Calculated properties

- (111) RhCa8 surface (space group Fm-3m, #225), t_film = 19.1 Å: HISS work function φ 2.90 eV
- (010) NiCuSbS3 surface (space group P2_12_12_1, #19), t_film = 11.1 Å: r²SCAN+SOC VBM depth below vacuum 5.28 eV
- GaCu2NiSc4 (space group R-3m, #166): HSE06 hybrid DFT theoretical VBM–CBM gap 0.00 eV
- Ni2CuIn2 (space group P-3m1): r2SCAN meta-GGA D(E) averaged from about 0.4 eV below to about 0.4 eV above EF 0.557 states/eV per atom
- Ga3Fe (space group P4_2/mnm, #136), Mn_Fe, 1 in every 8 substituted: optPBE-vdW (remark: doubtful: it includes the strain energy of another functional's geometry) substitution energy E_sub 0.47 eV
- ZnCu8La3 (space group P3m1, #156), neutral La_Cu (next to 6 Cu and 6 La), 36-site supercell, all Δμ = 0 relative to the elemental phases: PET-OMat-S (machine-learned potential) formation energy 1.50 eV
- ZrCuTlSe3 (space group Cmcm, #63): MACE-MPA-0 (machine-learned potential) average volume per atom 24.9 Å³ per atom
- RuVNb4 (space group P4/mmm, #123), Pd_Ru, 1 in every 4 substituted: r²SCAN+SOC D(E) averaged from about 0.4 eV below to about 0.4 eV above EF 0.945 states/eV per atom